First-principles data

Ag2SiF6 (C2/m, no. 12); r²SCAN; rms vibrational amplitude of silver along a single axis at T = 0 K: 0.052 Å; rms vibrational amplitude of silicon along a single axis at T = 0 K: 0.049 Å; rms vibrational amplitude of fluorine along a single axis at T = 0 K: 0.073 Å
LaAuOTe (Cmme, no. 67); r²SCAN; rms vibrational amplitude of lanthanum along a single axis at T = 0 K: 0.034 Å; rms vibrational amplitude of gold along a single axis at T = 0 K: 0.043 Å; rms vibrational amplitude of oxygen along a single axis at T = 0 K: 0.059 Å; rms vibrational amplitude of tellurium along a single axis at T = 0 K: 0.039 Å
CdSnAsP (Cc, no. 9); r2SCAN+rVV10; rms vibrational amplitude of cadmium along a single axis at T = 0 K: 0.046 Å; rms vibrational amplitude of tin along a single axis at T = 0 K: 0.039 Å; rms vibrational amplitude of arsenic along a single axis at T = 0 K: 0.043 Å; rms vibrational amplitude of phosphorus along a single axis at T = 0 K: 0.051 Å
KSn4(PO4)3 (R3c, no. 161); r²SCAN; rms vibrational amplitude of potassium along a single axis at T = 0 K: 0.059 Å; rms vibrational amplitude of tin along a single axis at T = 0 K: 0.044 Å; rms vibrational amplitude of phosphorus along a single axis at T = 0 K: 0.045 Å; rms vibrational amplitude of oxygen along a single axis at T = 0 K: 0.065 Å
BaAg2GeS4 (I222, no. 23); r²SCAN; rms vibrational amplitude of silver along a single axis at T = 0 K: 0.055 Å; rms vibrational amplitude of barium along a single axis at T = 0 K: 0.043 Å; rms vibrational amplitude of germanium along a single axis at T = 0 K: 0.042 Å; rms vibrational amplitude of sulfur along a single axis at T = 0 K: 0.055 Å
BaGa2GeSe6 (P1, no. 1); r2SCAN+rVV10; rms vibrational amplitude of barium along a single axis at T = 0 K: 0.050 Å; rms vibrational amplitude of gallium along a single axis at T = 0 K: 0.044 Å; rms vibrational amplitude of germanium along a single axis at T = 0 K: 0.042 Å; rms vibrational amplitude of selenium along a single axis at T = 0 K: 0.046 Å
Cu2ZnSnTe2Se2 (C2, no. 5); r2SCAN+rVV10; rms vibrational amplitude of copper along a single axis at T = 0 K: 0.053 Å; rms vibrational amplitude of zinc along a single axis at T = 0 K: 0.050 Å; rms vibrational amplitude of tin along a single axis at T = 0 K: 0.039 Å; rms vibrational amplitude of tellurium along a single axis at T = 0 K: 0.039 Å; rms vibrational amplitude of selenium along a single axis at T = 0 K: 0.043 Å
BiInO3 (R3c, no. 161); r²SCAN; rms vibrational amplitude of bismuth along a single axis at T = 0 K: 0.032 Å; rms vibrational amplitude of indium along a single axis at T = 0 K: 0.033 Å; rms vibrational amplitude of oxygen along a single axis at T = 0 K: 0.059 Å
K2LiBO3 (C2, no. 5); r²SCAN; rms vibrational amplitude of potassium along a single axis at T = 0 K: 0.063 Å; rms vibrational amplitude of lithium along a single axis at T = 0 K: 0.079 Å; rms vibrational amplitude of boron along a single axis at T = 0 K: 0.057 Å; rms vibrational amplitude of oxygen along a single axis at T = 0 K: 0.067 Å
Cd2Si2As3P (C2, no. 5); r²SCAN; rms vibrational amplitude of cadmium along a single axis at T = 0 K: 0.045 Å; rms vibrational amplitude of silicon along a single axis at T = 0 K: 0.049 Å; rms vibrational amplitude of arsenic along a single axis at T = 0 K: 0.042 Å; rms vibrational amplitude of phosphorus along a single axis at T = 0 K: 0.049 Å
TiC2N6H12F6 (C2/m, no. 12); r2SCAN+rVV10; rms vibrational amplitude of titanium along a single axis at T = 0 K: 0.049 Å; rms vibrational amplitude of carbon along a single axis at T = 0 K: 0.065 Å; rms vibrational amplitude of nitrogen along a single axis at T = 0 K: 0.079 Å; rms vibrational amplitude of hydrogen along a single axis at T = 0 K: 0.144 Å; rms vibrational amplitude of fluorine along a single axis at T = 0 K: 0.075 Å
RbPt(SO4)2 (P-1, no. 2); r²SCAN; rms vibrational amplitude of rubidium along a single axis at T = 0 K: 0.055 Å; rms vibrational amplitude of platinum along a single axis at T = 0 K: 0.034 Å; rms vibrational amplitude of sulfur along a single axis at T = 0 K: 0.046 Å; rms vibrational amplitude of oxygen along a single axis at T = 0 K: 0.064 Å
MgGeF4 (C2, no. 5); r2SCAN+rVV10; rms vibrational amplitude of magnesium along a single axis at T = 0 K: 0.054 Å; rms vibrational amplitude of germanium along a single axis at T = 0 K: 0.049 Å; rms vibrational amplitude of fluorine along a single axis at T = 0 K: 0.067 Å
Rb2CdP2O7 (P21/c); r²SCAN; rms vibrational amplitude of rubidium along a single axis at T = 0 K: 0.054 Å; rms vibrational amplitude of cadmium along a single axis at T = 0 K: 0.041 Å; rms vibrational amplitude of phosphorus along a single axis at T = 0 K: 0.046 Å; rms vibrational amplitude of oxygen along a single axis at T = 0 K: 0.066 Å
AgHfO(PO4) (C2/c, no. 15); r²SCAN; rms vibrational amplitude of silver along a single axis at T = 0 K: 0.055 Å; rms vibrational amplitude of hafnium along a single axis at T = 0 K: 0.030 Å; rms vibrational amplitude of phosphorus along a single axis at T = 0 K: 0.040 Å; rms vibrational amplitude of oxygen along a single axis at T = 0 K: 0.059 Å
Cu2HgSnTe2Se2 (C2, no. 5); r2SCAN+rVV10; rms vibrational amplitude of copper along a single axis at T = 0 K: 0.054 Å; rms vibrational amplitude of mercury along a single axis at T = 0 K: 0.045 Å; rms vibrational amplitude of tin along a single axis at T = 0 K: 0.040 Å; rms vibrational amplitude of tellurium along a single axis at T = 0 K: 0.040 Å; rms vibrational amplitude of selenium along a single axis at T = 0 K: 0.044 Å
BaIrTeO6 (P312, no. 149); r²SCAN; rms vibrational amplitude of barium along a single axis at T = 0 K: 0.039 Å; rms vibrational amplitude of iridium along a single axis at T = 0 K: 0.028 Å; rms vibrational amplitude of tellurium along a single axis at T = 0 K: 0.030 Å; rms vibrational amplitude of oxygen along a single axis at T = 0 K: 0.057 Å
NiAlS2 (I212121); r²SCAN; rms vibrational amplitude of nickel along a single axis at T = 0 K: 0.051 Å; rms vibrational amplitude of aluminum along a single axis at T = 0 K: 0.052 Å; rms vibrational amplitude of sulfur along a single axis at T = 0 K: 0.050 Å
SrCrTeO6 (P312, no. 149); r²SCAN; rms vibrational amplitude of strontium along a single axis at T = 0 K: 0.042 Å; rms vibrational amplitude of chromium along a single axis at T = 0 K: 0.038 Å; rms vibrational amplitude of tellurium along a single axis at T = 0 K: 0.031 Å; rms vibrational amplitude of oxygen along a single axis at T = 0 K: 0.056 Å
Sr2ScGaS5 (Cmc21, no. 36); r²SCAN; rms vibrational amplitude of strontium along a single axis at T = 0 K: 0.045 Å; rms vibrational amplitude of scandium along a single axis at T = 0 K: 0.047 Å; rms vibrational amplitude of gallium along a single axis at T = 0 K: 0.044 Å; rms vibrational amplitude of sulfur along a single axis at T = 0 K: 0.052 Å
Li2ZnGeS4 (Pc, no. 7); r²SCAN; rms vibrational amplitude of lithium along a single axis at T = 0 K: 0.092 Å; rms vibrational amplitude of zinc along a single axis at T = 0 K: 0.049 Å; rms vibrational amplitude of germanium along a single axis at T = 0 K: 0.042 Å; rms vibrational amplitude of sulfur along a single axis at T = 0 K: 0.054 Å
Ag2MgGeSe4 (I-4, no. 82); r2SCAN+rVV10; rms vibrational amplitude of silver along a single axis at T = 0 K: 0.059 Å; rms vibrational amplitude of magnesium along a single axis at T = 0 K: 0.063 Å; rms vibrational amplitude of germanium along a single axis at T = 0 K: 0.043 Å; rms vibrational amplitude of selenium along a single axis at T = 0 K: 0.048 Å
Mn2CrGeS6 (R3, no. 146); r²SCAN; rms vibrational amplitude of manganese along a single axis at T = 0 K: 0.044 Å; rms vibrational amplitude of chromium along a single axis at T = 0 K: 0.043 Å; rms vibrational amplitude of germanium along a single axis at T = 0 K: 0.046 Å; rms vibrational amplitude of sulfur along a single axis at T = 0 K: 0.051 Å
LiAlP2S6 (C2/c, no. 15); r2SCAN+rVV10; rms vibrational amplitude of lithium along a single axis at T = 0 K: 0.104 Å; rms vibrational amplitude of aluminum along a single axis at T = 0 K: 0.055 Å; rms vibrational amplitude of phosphorus along a single axis at T = 0 K: 0.047 Å; rms vibrational amplitude of sulfur along a single axis at T = 0 K: 0.055 Å